Computed values

r2SCAN+rVV10 run on KZnSb [P63/mmc] finished: crystallographic density Dx = 4.12 g/cc, decomposition energy ΔEd (compound minus competing phases) = -99 meV/atom, atomization energy per atom = 2.30 eV/atom
r2SCAN run on PrPt3B [P4mm] finished: crystallographic density Dx = 14.75 g/cc, decomposition energy ΔEd (compound minus competing phases) = -31 meV/atom, density of states at the Fermi energy = 0.12 per eV per atom
r2SCAN+rVV10 run on SnTe4U [P2/m] finished: crystallographic density Dx = 6.86 g/cc, decomposition energy ΔEd (compound minus competing phases) = 151 meV/atom, atomization energy per atom = 3.73 eV/atom, density of states at the Fermi energy = 0.40 per eV per atom
r2SCAN run on Ca3O7V2 [Cmc21] finished: crystallographic density Dx = 4.04 g/cc, decomposition energy ΔEd (compound minus competing phases) = 6 meV/atom, atomization energy per atom = 6.01 eV/atom
r2SCAN run on B2Ni2Zr [I4/mmm] finished: crystallographic density Dx = 7.43 g/cc, decomposition energy ΔEd (compound minus competing phases) = 29 meV/atom, atomization energy per atom = 6.14 eV/atom, density of states at the Fermi energy = 0.55 per eV per atom
r2SCAN run on Rh3S2Tl2 [R-3m] finished: crystallographic density Dx = 9.87 g/cc, decomposition energy ΔEd (compound minus competing phases) = -23 meV/atom, atomization energy per atom = 4.18 eV/atom, density of states at the Fermi energy = 0.58 per eV per atom
r2SCAN run on FeGa8Sc2 [P4/mmm] finished: crystallographic density Dx = 6.47 g/cc, decomposition energy ΔEd (compound minus competing phases) = 5 meV/atom, atomization energy per atom = 3.63 eV/atom, density of states at the Fermi energy = 0.38 per eV per atom
r2SCAN run on PbSb2O6-type calcium metaantimonate finished: crystallographic density Dx = 5.24 g/cc, atomization energy per atom = 4.76 eV/atom
r2SCAN+rVV10 run on CaTb2Zn3 [P4/mmm] finished: crystallographic density Dx = 6.73 g/cc, decomposition energy ΔEd (compound minus competing phases) = 12 meV/atom, density of states at the Fermi energy = 0.82 per eV per atom
r2SCAN run on KO5TaTi [Pnma] finished: crystallographic density Dx = 5.13 g/cc, decomposition energy ΔEd (compound minus competing phases) = 20 meV/atom, atomization energy per atom = 6.52 eV/atom
r2SCAN run on N3Zr4 [C2/m] finished: crystallographic density Dx = 6.97 g/cc, atomization energy per atom = 7.01 eV/atom, density of states at the Fermi energy = 0.359 per eV per atom
r2SCAN run on CaRuSi2 [P21/m] finished: crystallographic density Dx = 4.54 g/cc, decomposition energy ΔEd (compound minus competing phases) = -21 meV/atom, atomization energy per atom = 5.12 eV/atom, density of states at the Fermi energy = 0.37 per eV per atom
r2SCAN+rVV10 run on BaPdSb2 [Cmcm] finished: crystallographic density Dx = 7.23 g/cc, decomposition energy ΔEd (compound minus competing phases) = -31 meV/atom, atomization energy per atom = 3.98 eV/atom, density of states at the Fermi energy = 0.29 per eV per atom
r2SCAN run on Hf12Sn3MoO32 [C2] finished: crystallographic density Dx = 8.84 g/cc, decomposition energy ΔEd (compound minus competing phases) = 49 meV/atom, atomization energy per atom = 7.09 eV/atom
r2SCAN run on rhombohedral perovskite praseodymium orthoaluminate finished: crystallographic density Dx = 6.69 g/cc, decomposition energy ΔEd (compound minus competing phases) = -98 meV/atom
r2SCAN run on NiPrZn [P-62m] finished: crystallographic density Dx = 7.62 g/cc, decomposition energy ΔEd (compound minus competing phases) = 10 meV/atom, density of states at the Fermi energy = 0.66 per eV per atom
r2SCAN run on Na6P4Pb3S16 [R3m] finished: crystallographic density Dx = 3.41 g/cc, decomposition energy ΔEd (compound minus competing phases) = -15 meV/atom, atomization energy per atom = 3.45 eV/atom [measured: Na6P4Pb3S16 (α, trigonal): density = 3.439 g/cm³ (173 K, calculated from X-ray cell)]
r2SCAN+rVV10 run on AgCdInS3 [I-42d] finished: crystallographic density Dx = 4.87 g/cc, decomposition energy ΔEd (compound minus competing phases) = 8 meV/atom, atomization energy per atom = 3.36 eV/atom
r2SCAN+rVV10 run on As2CuLuMg [P3m1] finished: crystallographic density Dx = 6.97 g/cc, decomposition energy ΔEd (compound minus competing phases) = 31 meV/atom, atomization energy per atom = 4.25 eV/atom
PBEsol run on molybdenum boron carbide (Mo2BC) [Cmcm] finished: crystallographic density Dx = 8.76 g/cc, decomposition energy ΔEd (compound minus competing phases) = 52 meV/atom, density of states at the Fermi energy = 0.36 per eV per atom [measured: density = 8.74 g/cm³ (from unit cell)]
r2SCAN+U run on As2MgO6 [P-31m] finished: crystallographic density Dx = 5.01 g/cc, decomposition energy ΔEd (compound minus competing phases) = -49 meV/atom
r2SCAN run on NPd32 [P-43m], spin polarization neglected finished: crystallographic density Dx = 11.61 g/cc, atomization energy per atom = 4.07 eV/atom, density of states at the Fermi energy = 1.863 per eV per atom
r2SCAN run on GaAl2Sb3 [Cc] finished: crystallographic density Dx = 4.62 g/cc, decomposition energy ΔEd (compound minus competing phases) = 3 meV/atom, atomization energy per atom = 3.20 eV/atom
PBEsol run on Ir3Rh7 [C2/m] finished: crystallographic density Dx = 15.77 g/cc, decomposition energy ΔEd (compound minus competing phases) = 9 meV/atom, density of states at the Fermi energy = 1.13 per eV per atom
r2SCAN run on Nb4Ni4P4Ta [I4/m] finished: crystallographic density Dx = 8.76 g/cc, decomposition energy ΔEd (compound minus competing phases) = -9 meV/atom, atomization energy per atom = 5.98 eV/atom, density of states at the Fermi energy = 0.40 per eV per atom
r2SCAN run on Ni4PdPt3 [P4/mmm] finished: crystallographic density Dx = 14.72 g/cc, decomposition energy ΔEd (compound minus competing phases) = 16 meV/atom, atomization energy per atom = 5.06 eV/atom, density of states at the Fermi energy = 1.07 per eV per atom
r2SCAN run on AlB8NbZr2 [P6/mmm] finished: crystallographic density Dx = 5.62 g/cc, decomposition energy ΔEd (compound minus competing phases) = 47 meV/atom, atomization energy per atom = 6.60 eV/atom, density of states at the Fermi energy = 0.20 per eV per atom
r2SCAN run on Ca12O32OsV7 [P1] finished: crystallographic density Dx = 3.88 g/cc, decomposition energy ΔEd (compound minus competing phases) = 23 meV/atom, atomization energy per atom = 5.97 eV/atom
r2SCAN run on HoIrSn [P-62m] finished: crystallographic density Dx = 12.70 g/cc, decomposition energy ΔEd (compound minus competing phases) = -79 meV/atom, density of states at the Fermi energy = 0.62 per eV per atom
r2SCAN run on Np3Si5 [P-62m] finished: crystallographic density Dx = 8.84 g/cc, decomposition energy ΔEd (compound minus competing phases) = 12 meV/atom, atomization energy per atom = 5.10 eV/atom, density of states at the Fermi energy = 0.46 per eV per atom
r2SCAN run on delafossite CoCuO2 finished: crystallographic density Dx = 6.56 g/cc, decomposition energy ΔEd (compound minus competing phases) = -57 meV/atom, atomization energy per atom = 4.69 eV/atom
r2SCAN run on Au3Ho [Pmmn] finished: crystallographic density Dx = 16.10 g/cc, decomposition energy ΔEd (compound minus competing phases) = -23 meV/atom, density of states at the Fermi energy = 0.32 per eV per atom